Task: estimate the MACE-MPA-0 (machine-learned potential) result for Zr$_{4}$SnC$_{2}$Se (P$\bar{6}$m2).
Answer: elastic constant C44 94.41 GPa, Poisson's ratio (Hill average) 0.249, longitudinal speed of sound in a polycrystal 6.133 km/s, transverse speed of sound in a polycrystal 3.547 km/s and elastic Debye temperature 453.3 K